Simulation summary

monoclinic Mn2Mo3C (No. 4)
functional: DFT-r2SCAN
largest atomic moment: 3.35 μB
magnetisation: 0.40 T
size of the spin polarisation at Fermi level: 10 %
lead of parallel spins over the best other order: -57 meV per magnetic atom